Calculated properties

- lanthanum diarsenide (space group P21/c), conduction electrons: r²SCAN + SOC (remark: The undoped crystal's own electrons and holes change the coefficient by 10 μV/K or more up to 10¹⁸ per cm³ at 300 K, up to 10¹⁹ at 600 K and up to 10²⁰ at 900 K, and the second set's often at heavier doping and lower temperature too. Those values hang on the gap, and on giving electrons and holes the same relaxation time. r2SCAN usually makes a gap too narrow. HSE06 gives these bands a gap of 0.37 eV) Seebeck coefficient S at T = 300 K and doping concentration 1e+18 cm⁻³ -465 μV K⁻¹, Seebeck coefficient S at T = 300 K and doping concentration 1e+19 cm⁻³ -282 μV K⁻¹, Seebeck coefficient S at T = 300 K and doping concentration 1e+20 cm⁻³ -113 μV K⁻¹, Seebeck coefficient S at T = 300 K and doping concentration 1e+21 cm⁻³ -28 μV K⁻¹
- BaTi2O5 (space group C2/m), holes: HSE06 + SOC Seebeck coefficient S at T = 300 K and doping concentration 1e+18 cm⁻³ 661 μV K⁻¹, Seebeck coefficient S at T = 300 K and doping concentration 1e+19 cm⁻³ 462 μV K⁻¹, Seebeck coefficient S at T = 300 K and doping concentration 1e+20 cm⁻³ 264 μV K⁻¹, Seebeck coefficient S at T = 300 K and doping concentration 1e+21 cm⁻³ 71 μV K⁻¹
- HgBeTe2 (space group I-42d), electrons: r²SCAN + SOC Seebeck coefficient S at T = 300 K and doping concentration 1e+18 cm⁻³ -507 μV K⁻¹, Seebeck coefficient S at T = 300 K and doping concentration 1e+19 cm⁻³ -312 μV K⁻¹, Seebeck coefficient S at T = 300 K and doping concentration 1e+20 cm⁻³ -139 μV K⁻¹, Seebeck coefficient S at T = 300 K and doping concentration 1e+21 cm⁻³ -40 μV K⁻¹
- LaAuGe (space group P63mc), conduction electrons: r²SCAN + SOC (remark: The undoped crystal's own electrons and holes change the coefficient by 10 μV/K or more up to 10²¹ per cm³ at 300 K, up to 10²¹ at 600 K and up to 10²¹ at 900 K, and the second set's often at heavier doping and lower temperature too. Those values hang on the overlap, and on giving electrons and holes the same relaxation time. r2SCAN can close a real gap) Seebeck coefficient S at T = 300 K and doping concentration 1e+18 cm⁻³ -8 μV K⁻¹, Seebeck coefficient S at T = 300 K and doping concentration 1e+19 cm⁻³ -8 μV K⁻¹, Seebeck coefficient S at T = 300 K and doping concentration 1e+20 cm⁻³ -9 μV K⁻¹, Seebeck coefficient S at T = 300 K and doping concentration 1e+21 cm⁻³ -16 μV K⁻¹